Computed values

formula  symmetry  system  functional  remark  result
NaCuSe2  Pnnm  -  r²SCAN  -  formation enthalpy -0.60 eV per atom
TiFeAs  P-62m  -  r²SCAN  -  theoretical band-gap energy 0.00 eV
MnGaAl  Amm2  (102) surface  r²SCAN  -  surface energy σ 1.42 J m⁻²
PdNi₂P  Cmcm, No. 63  -  r²SCAN, Reuss's bound at 300 K  -  r2SCAN-calculated K_Reuss at room temperature 186.5 GPa
FeMg₂NdO₆  Pc, No. 7  -  r²SCAN  -  volume 10.5 Å^3/atom
As₄S₅  P2₁/m, No. 11  -  r²SCAN+rVV10  -  formation enthalpy -0.16 eV per atom
CoMnAs  Pnma, No. 62  -  r²SCAN  -  density 7.87 g cm⁻³; energy relative to the most stable decomposition products 37 meV atom⁻¹; E_coh per atom 3.90 eV per atom; N(EF) 0.26 per eV per atom
ScMg4Ni2  I4/mmm  no spin  r²SCAN  -  volume 17.3 Å^3/atom
ZrTa3N6  P21/m  -  r²SCAN  -  volume 11.0 Å^3/atom
PtFe₇  Im3̄m, No. 229  -  r²SCAN+DMFT at 600 K with a fixed double counting  -  spectral weight on magnetic ions normalised to the total at the poorer edge of the DMFT energy gap, assigned 0 if there is no gap or a broad band sets it 0.00 %; DMFT lasting moment m averaged over the Fe sites 2.06 μ_B
Ti₈N₅  P4̄m2, No. 115  -  r²SCAN  -  density 5.02 g cm⁻³; energy relative to the most stable decomposition products 44 meV atom⁻¹; E_coh per atom 6.31 eV per atom; N(EF) 0.49 per eV per atom
YSb₃S₆  P2₁/m, No. 11  -  r²SCAN+rVV10  -  compression modulus 35 GPa
MgGeTeO6  P-31c  -  r²SCAN  -  magnetic moment 0.00 μB per atom
NiVO4  C2/m  -  r²SCAN+DMFT at 600 K  -  spectral weight on magnetic ions normalised to the total at the poorer edge of the DMFT energy gap, assigned 0 if there is no gap or a broad band sets it 0.00 %
AlMgLiF₆  P321, No. 150  -  the RPA on formation and cohesion (on r²SCAN's orbitals)  -  RPA cohesive energy 4.86 eV per atom; ΔEf^RPA -3.71 eV per atom
MoTaCa₂O₆  P2₁/c, No. 14  double counting: following, bands: r2scan, kelvin: 600  r²SCAN+DMFT at 600 K, paramagnetic  -  DMFT band gap in the paramagnetic phase 1.8 eV; DMFT long-time local moment along one axis in the paramagnetic state, maximum over sites 2.73 μ_B; largest single-axis instantaneous local moment from dynamical mean-field theory 2.90 μ_B
α-CdP₂  -  -  AMSET (on r²SCAN's bands)  -  electron mobility (μe) of the cell's absorber 65.6 cm²/(V s); hole drift mobility in the PV cell 85.4 cm²/(V s)
Ti4NbCo5  P4/mmm  -  PBEsol  the magnetic order is undecided  largest local moment 0.82 μ_B; saturation magnetisation μ_0M_s 0.00 T; magnitude of the spin polarisation P at the Fermi energy 0.00 %; energetic preference for ferromagnetism over the lowest-lying alternative ordering -2 meV per magnetic atom
CuAlGeS4  I-4  -  r²SCAN  -  magnetic moment 0.00 μB per atom
NiSrGe₂  Cmcm, No. 63  -  r²SCAN  -  compression modulus 77 GPa
NiOsO4  Cmmm  -  r²SCAN+U  -  shear modulus μ 95 GPa; E 243 GPa
PbSr₂O₄  Pbam, No. 55  -  r²SCAN  -  magnetic moment 0.00 μB per atom
Mo₅Nb  Cmmm, No. 65  -  r²SCAN+DMFT at 600 K with a fixed double counting, paramagnetic  -  paramagnetic DMFT band gap 0.0 eV; mass renormalisation factor within DMFT 1.08; coefficient of the T-linear electronic heat capacity per formula unit in DMFT 7.2 mJ/(mol K²); instantaneous local moment from dynamical mean-field theory 1.74 μ_B; local magnetic moment at long times in dynamical mean-field theory 0.05 μ_B
CrCaF₅  C2/c, No. 15  -  r²SCAN+U  -  magnetic moment 0.00 μB per atom